Calculated properties

crystal & symmetry & case & theory & remark & result \\
\hline
HfMoN2 & P312 & - & GGA-PBEsol & - & mean density of states in a window of roughly ±0.4 eV centred on E$_F$ 0.303 states/eV per atom; Voigt–Reuss–Hill shear modulus 191.0 GPa; VRH Young's modulus 476.4 GPa; c$_{11}$ 482.5 GPa; c$_{12}$ 218.6 GPa; c$_{13}$ 176.8 GPa \\
VCoGa$_2$ & #123 & - & PET-OMat-S (machine-learned potential) & - & c$_{44}$ 104.3 GPa; Poisson's ratio (Hill) 0.316; longitudinal wave velocity of the polycrystalline aggregate 5.471 km s⁻¹; v$_t$ (polycrystal) 2.837 km s⁻¹; Debye temperature from elastic constants 401.1 K \\
TaNbO$_2$Br$_4$I$_2$ & #8 & +1.6% [001] uniaxial strain, lateral dimensions fixed & r²SCAN+rVV10 & - & E$_{strained}$ − E$_{unstrained}$ 0.542 meV per atom; axial stress under uniaxial loading (tensile positive) 0.378 GPa \\
NaYSSe & #160 & - & r²SCAN & - & min. optical phonon freq. at Γ (imag. as negative) 124.0 1/cm \\
Hf$_4$GaPC$_2$ & #187 & - & r²SCAN+SOC & - & volume 15.7 Å³/atom \\
SrMgCu2Zn2 & P-3m1 & on the lattice of SrMgAu2Zn2 & OFR2 & - & mean density of states in a window of roughly ±0.2 eV centred on E$_F$ 0.433 states/eV per atom \\
Au$_2$AgGa & #166 & - & LDA & - & E$_f$ -0.07 eV atom⁻¹ \\
Cu$_2$SnTe$_3$ & #44 & - & LDA & without LO-TO splitting & ω$_{max}$(Γ) 193 1/cm \\
Ga$_4$AlAs$_5$ & #119 & - & HSE & - & ρ$_{calc}$ 4.925 g cm⁻³; average nearest-neighbour interatomic distance 2.460 Å; unit cell dimension a 4.019 Å; c-axis lattice parameter 28.41 Å; average distance from the Al site to its 4 nearest neighbors 2.458 Å \\
MgV2S6 & C2/m & - & r²SCAN & - & reciprocal of the direction-averaged inverse hole effective mass 1.094 mₑ; maximum zone-centre vibrational frequency of the computational cell 544.1 1/cm \\
BaScZn$_2$Ge$_2$ & #164 & - & AM05 & - & calculated bandgap 0.00 eV \\
Sr2Ni3AuZn4 & Amm2 & - & HSE & - & volume 18.9 Å³/atom \\
ZrTiCu & #123 & - & optB86b-vdW & - & mean density of states in a window of roughly ±0.2 eV centred on E$_F$ 0.635 states/eV per atom \\
BeMgCd$_2$Se$_4$ & #111 & - & MACE-MPA-0 (machine-learned potential) & - & E$_f$ -0.78 eV atom⁻¹ \\
NaMoGa2F6 & Fm-3m & - & HSE & without LO-TO splitting & ω$_{max}$(Γ) 550 1/cm \\
AgSn$_2$ & #225 & under biaxial strain of +0.8% in the (111) plane & HSE & without LO-TO splitting & ω$_{max}$(Γ) 119 1/cm \\
MoRu$_4$Co & #146 & under biaxial strain of -0.8% in the (0001) plane & HSE & - & calculated bandgap 0.00 eV \\
CaVZnF6 & P312 & - & TASK & - & maximum atom-resolved spin moment 2.805 Bohr magnetons \\
GaInS$_2$ & #160 & - & r²SCAN & - & volume 21.8 Å³/atom \\
ZnTeO$_4$ & #13 & under 12 GPa pressure & r²SCAN+D3(BJ)-ATM & - & volume 10.3 Å³/atom \\
Na$_3$In$_2$GaO$_6$ & #162 & uniaxial strain ε = -1% along [0001] & GGA-PBEsol & without LO-TO splitting & ω$_{max}$(Γ) 510 1/cm \\
La$_3$YS$_6$ & #156 & -1.5% biaxial strain in (11$\bar{2}$0), no Poisson relaxation & r²SCAN & - & min. optical phonon freq. at Γ (imag. as negative) 58.05 1/cm; mean high-frequency relative permittivity 6.396; direction-averaged n(0) 2.529 \\
HfTi$_2$Cu$_2$NiAl$_3$ & #38 & - & r²SCAN & - & volume 14.9 Å³/atom \\
Hf4N & Pm-3m & - & LDA & - & mean density of states in a window of roughly ±0.2 eV centred on E$_F$ 0.761 states/eV per atom \\